DFT results

At the HISS level, the oxygen monovacancy in the near-interface region of nitrogen-incorporated SiO2 on the 4H-SiC polar faces (5.4 Å inside amorphous SiO2 from interface 2 between nitrided SiO2 and the (000-1) C face of 4H-SiC, 2-fold Si-coordinated site) (remark: one site in one model; the carrier is trapped on other atoms nearby; its rebonding leaves an atom further out short of a bond; not converged with the cell's size; the same calculation in HSE06 missed its lab check) shows a defect level (+2/+1) above E_V of 4H-SiC of 0.27 eV.